When InSnSb (space group P63mc, no. 186) is calculated with r2SCAN+rVV10, the DOS at EF with SOC is 0.37 per eV per atom. When YPt5 (space group Cmmm, no. 65) is calculated with DFT (r2SCAN), the DOS at EF with SOC is 0.94 per eV per atom and the E_coh with spin-orbit coupling is 5.61 eV atom⁻¹. We ran DFT (r2SCAN) on HfTiMnFe (space group P4mm, no. 99) and found that its DOS at EF with SOC is 0.94 per eV per atom and its E_coh with spin-orbit coupling is 4.73 eV atom⁻¹. We ran r2SCAN+rVV10 on H2I3 (space group Fdd2, no. 43) and found that its DOS at EF with SOC is 0.45 per eV per atom. We ran DFT (r2SCAN) on PdPtBi (space group C2/m, no. 12) and found that its DOS at EF with SOC is 0.56 per eV per atom. We ran DFT (r2SCAN) on HfZrTiAg (space group P4mm, no. 99) and found that its DOS at EF with SOC is 0.73 per eV per atom. We ran r2SCAN+rVV10 on Ta2CSe2 (space group R-3m) and found that its DOS at EF with SOC is 0.18 per eV per atom. We ran DFT (r2SCAN) on LaPd2Sb2 (space group I4/mmm, no. 139) and found that its DOS at EF with SOC is 0.32 per eV per atom.